DFT results

## monoclinic CsRbSnTeS₂ (C2/m)
r²SCAN+rVV10 results
crystal density: 3.87 g/cc
cohesive energy per atom: 3.30 eV atom⁻¹